{"compound": "L10 VIr", "space_group": "P4/mmm", "system": "+1% biaxial strain in the (100) plane, other dimensions held", "method": "MACE-MPA-0 (machine-learned potential)", "lowest optical-branch frequency at the BZ center (negative for an imaginary mode) [cm-1]": 86.53}
{"compound": "V6WGe", "space_group": "#200", "method": "HSE", "incompressibility [GPa]": 218}
{"compound": "RbNaIn2Si2", "space_group": "P4mm", "method": "vdW-DF2", "volume [Å³ per atom]": 31.9}
{"compound": "NiCu3Mg2", "space_group": "#164", "system": "on the lattice of NiCu3Al2", "method": "OFR2", "density of electronic states g(E) within roughly 0.2 eV on either side of the Fermi level [states/eV per atom]": 0.485}
{"compound": "AgIn2", "space_group": "P4/mmm", "method": "AM05", "remark": "doubtful", "Fermi-surface average of v_F [10⁵ m/s]": 11.09}
{"compound": "SrSnWO6", "space_group": "#149", "method": "GGA-PBEsol", "low-frequency dielectric constant": 16.6}
{"compound": "NiPtF6", "space_group": "#148", "system": "-1.5% biaxial strain in the (10-10) plane", "method": "SevenNet-0 (machine-learned potential)", "energy difference ΔE with respect to the unstrained lattice [meV per atom]": 1.325, "average in-plane stress (tensile positive) [GPa]": -1.091}
{"compound": "ZrSnO4", "space_group": "#65", "system": "at 4 GPa", "method": "QSGW", "calculated E_g [eV]": 5.31}
{"compound": "In7AlN4P4", "space_group": "P3m1", "method": "r²SCAN-L", "E_f [eV/atom]": -0.09}
{"compound": "MgMnC2O6", "space_group": "#148", "system": "-1.5% biaxial strain in the (10-10) plane", "method": "PBEsol+DMFT", "largest long-lived d-shell local moment in the paramagnetic state [μB]": 4.867, "max. instantaneous d moment [μB]": 4.880}
{"compound": "KN3", "space_group": "R-3m", "experiment": "KN3 (I4/mcm): electronic permittivity 2.3, size of the birefringence 0.14 (at 589 nm, approximate value)", "method": "GGA-PBEsol", "lowest optical-branch frequency at the BZ center (negative for an imaginary mode) [cm-1]": 127.6, "mean high-frequency relative permittivity": 2.238, "n_∞ (orientational average)": 1.496, "birefringence (n_e − n_o)": 0.386}
{"compound": "breithauptite (nickel antimonide)", "space_group": "#194", "method": "GGA-PBEsol", "lowest optical-branch frequency at the BZ center (negative for an imaginary mode) [cm-1]": 134.1}